Simulation summary

r2SCAN meta-GGA predicts that Ca2Ge (space group Fm-3m) has a modulus of rigidity of 27.0 GPa, a Young's modulus (Y) of 65.5 GPa, a Poisson ratio of 0.21, a D_calc of 2.75 g/cc, a modulus of hydrostatic compression of 38.2 GPa and a universal anisotropy index A^U of 0.35.

r2SCAN meta-GGA gives BiTiSbO6 (space group P-31c) a principal EFG component Vzz at the O site of 6.41 ×10²¹ V/m², an EFG asymmetry (O) of 0.88, an O NQCC (absolute value) of 3.97 MHz and a maximum oxygen nuclear quadrupole resonance (NQR) frequency of 1.07 MHz.

r2SCAN+U gives CuCr2P4O14 (space group P2_1/c) a B/G ratio of 1.26, a longitudinal wave velocity of 6.60 km/s, a vt of 4.10 km/s, a mean sound velocity vm of 4.52 km/s, a TD of 581 K and a glass limit of κ_lat of 1.5 W/(m·K).

HSE06 hybrid DFT predicts that MgSr2SbAs (space group Cmc2_1) has a calculated VBM–CBM gap of 1.45 eV.

r2SCAN meta-GGA gives InAuCuHf (space group F-43m) a ΔHf of -0.30 eV/atom.

r2SCAN meta-GGA predicts that Pt2BaGe2 (space group I4/mmm) has a 4p-projected electron count per Ge site in the occupied bands of 2.9 and an occupied Ge 4p band centre relative to EF of -3.44 eV.

r2SCAN meta-GGA predicts that Ir3TaLa2Si4 (space group P-4m2) has an average net Bader charge per La atom of 1.58 e, an average net Bader charge per Ta atom of 1.06 e, an average net Bader charge per Ir atom of -1.87 e and an average net Bader charge per Si atom of 0.35 e.

HSE06 hybrid DFT predicts that PrV2O6(IO3) (space group Pbcm) (remark: 4f levels left out) has a calculated smallest direct band-gap energy Eg,dir of 3.97 eV, a calculated energy gap including spin-orbit interaction of 3.92 eV and a calculated Eg^dir (with SOC) of 3.97 eV.